Crystal, System, Method, Remark, C_Q(¹⁷O) [MHz]
amorphous phase of InGaZnO4 (3 K/ps quench), "O atom (bonded to 2 Ga and 1 Zn at 1.86 to 1.94 Å), quenched structure 1, no defects", HSE06 on r2SCAN geometries, such values missed their lab check; a learned potential made the glass, 4.50